First-principles data

Calculations on intermetallic Pt₁₀CdIn (Cmmm) (1 + 1 superlattice) with SevenNet-0 (machine-learned potential) yield a shear modulus (Hill average) of 38.27 GPa, a Young's modulus (Hill average) of 108.1 GPa, a Poisson's ratio (Hill average) of 0.412, a longitudinal speed of sound in a polycrystal of 3.727 km/s, a transverse speed of sound in a polycrystal of 1.443 km/s and an elastic Debye temperature of 191.7 K. With PBEsol, we obtain for ordered Zn₀.₅Cd₀.₅TiO₃ (R3) (1 + 1 superlattice) a volume of 10.8 Å³/atom. With PBEsol, we obtain for Sc2AlGaN4 (Pm) (3 + 3 superlattice) a volume of 12.3 Å³/atom. Calculations on ordered Mg₀.₇₅Zn₀.₂₅Se₀.₅S₀.₅ (Pm) (2 + 2 superlattice) with PET-MAD-S 1.6 (machine-learned potential) yield a formation energy of -1.40 eV/atom.